DFT results

compound & space group & functional & density of states at the Fermi energy [per eV per atom] \\
\hline
Ba$_{2}$Pd$_{2}$Zn$_{15}$ & R-3m & DFT-r2SCAN & 0.29 \\
SrMgRh$_{2}$Ge$_{2}$ & P4mm & DFT-r2SCAN & 0.38 \\
Zr$_{2}$Ni$_{2}$Pd & P4/mbm & DFT-r2SCAN & 0.63 \\
TiCrSi & P-62m & DFT-r2SCAN & 0.32 \\
Ti3AgN (titanium silver nitride) & Cmcm, #63 & DFT-r2SCAN & 0.78 \\
Mg4Ir2AlSi & P-6m2 & DFT-r2SCAN & 0.40 \\
Cu$_{2}$Au$_{3}$Zn$_{4}$ & Immm & DFT-r2SCAN & 0.33 \\
MgRuGa$_{5}$ & P4/mmm & DFT-r2SCAN & 0.28 \\
CsNaAu & I4/mmm & DFT-r2SCAN & 0.35 \\
CaCu$_{9}$Al$_{4}$ & I4/mcm & DFT-r2SCAN & 0.41 \\
MnAu$_{2}$ & I4/mmm & DFT-r2SCAN & 0.32 \\
MnCu6Ga2 & C2/m & DFT-r2SCAN & 0.27 \\
Ti$_{4}$AuSiC$_{2}$ & P-6m2 & DFT-r2SCAN & 0.54 \\
La$_{11}$Ni$_{4}$Al$_{9}$ & Cmmm & DFT-r2SCAN & 0.59 \\
Ba$_{3}$Pt$_{3}$Zn$_{8}$ & Immm & DFT-r2SCAN & 0.51 \\
La$_{2}$Pd$_{5}$Zn & I4mm & DFT-r2SCAN & 0.59 \\
ScZn & Pnma & DFT-r2SCAN & 0.78 \\
LaCr$_{3}$Ti$_{4}$O$_{12}$ & Im-3 & r²SCAN+U & 0.15 \\
RbBeTiTe$_{3}$ & P2$_{1}$/m & r²SCAN+rVV10 & 0.10 \\
HfPd$_{4}$Zn$_{2}$Sn & P4/mmm & DFT-r2SCAN & 0.46 \\
LaCo$_{2}$Si$_{2}$ & P4/nmm & DFT-r2SCAN & 0.68 \\
MgZn3Al12 & P4/mmm & DFT-r2SCAN & 0.38 \\
Ta$_{3}$RuB$_{7}$ & Cmcm & DFT-r2SCAN & 0.21 \\
MgNiIrZn & F-43m & DFT-r2SCAN & 0.38 \\
YScSbSe & R3m & r²SCAN+rVV10 & 0.46 \\
LaY$_{3}$ & P6$_{3}$/mmc & DFT-r2SCAN & 0.92 \\
BaMg$_{3}$Rh$_{2}$ & Cmcm & DFT-r2SCAN & 0.35 \\
Ba5Ga2Bi & I4/mcm & DFT-r2SCAN & 0.45 \\
BaLaPd2Sn4 & Amm2 & DFT-r2SCAN & 0.40 \\
Mg$_{2}$Ag$_{2}$Al & Immm & DFT-r2SCAN & 0.28 \\
Ca$_{5}$Mg$_{3}$ & Cmmm & DFT-r2SCAN & 0.92 \\
CaY$_{3}$Ru & C2/m & DFT-r2SCAN & 0.72 \\